otherwise bare amorphous Al2O3 slab carrying 5.4 adsorbed HCl per nm², 1.11 nm² slab cell | r2SCAN+rVV10 (remark: a rebuilt layer, which a real surface needn't reach; from a provisional projection; one patch of a glass that a learned potential made) | mean ICOHP of the intact back bonds to O before the modification (surface Al bonded to 1 Cl of the added atoms): -6.43 eV
initially bare bixbyite Y2O3(111) surface at an adsorbed HBr coverage of 0.5 nm⁻², 1.94 nm² slab cell | r2SCAN+rVV10 (remark: from a provisional projection) | mean ICOHP of the intact back bonds to O before the modification (surface Y bonded to 1 Br of the added atoms): -4.04 eV | mean ICOHP of the intact back bonds to O after the modification (surface Y bonded to 1 Br of the added atoms): -3.74 eV
initially bare tetragonal SrTiO3(001), TiO2-ended, after replacing 9.9 O per nm² by S, 1.21 nm² slab cell | r2SCAN+rVV10 (remark: a rebuilt layer, which a real surface needn't reach; from a provisional projection) | mean ICOHP of the intact back bonds to O before the modification (lifted surface Sr bonded to 4 S of the added atoms): -0.66 eV | mean ICOHP of the intact back bonds to O after the modification (lifted surface Sr bonded to 4 S of the added atoms): -0.78 eV
rearranged form of bare monoclinic ZrO2(001), after replacing 0.9 O per nm² by S, 1.07 nm² slab cell | r2SCAN+rVV10 (remark: from a provisional projection) | mean ICOHP of the intact back bonds to O before the modification (surface Zr bonded to 1 S of the added atoms): -4.66 eV | mean ICOHP of the intact back bonds to O after the modification (surface Zr bonded to 1 S of the added atoms): -4.77 eV
initially bare α-quartz SiO2(0001), closed by siloxane bridges, after replacing 1.4 O per nm² by 2 Cl each, 1.44 nm² cell | r2SCAN+rVV10 (remark: a rebuilt layer, which a real surface needn't reach; from a provisional projection) | mean ICOHP of the intact back bonds to O before the modification (lifted surface Si bonded to 1 Cl of the added atoms): -9.12 eV | mean ICOHP of the intact back bonds to O after the modification (lifted surface Si bonded to 1 Cl of the added atoms): -8.67 eV
initially bare rutile SnO2(110), after adsorbing 1.6 HF per nm², 1.29 nm² cell | r2SCAN+rVV10 (remark: from a provisional projection; sensitive to the slab's thickness) | mean ICOHP of the intact back bonds to O before the modification (surface Sn bonded to 1 F of the added atoms): -5.00 eV | mean ICOHP of the intact back bonds to O after the modification (surface Sn bonded to 1 F of the added atoms): -4.50 eV